Formula, Space group, System, Functional, Remark, Spin density integrated over the atom's Voronoi cell [electrons]
hafnia, Pca2₁, "Y–Si defect pair (Y_Hf–Si_Hf), charge 0, spin 1/2, about C1 symmetry, nucleus: Y with 8 O at 2.21 to 2.81 Å, part of the defect, 4.44 Å from the atom with the most spin", PBEsol on HSE06 geometries, "a lower, rearranged state exists; the electron may be partly the host's own", 0.000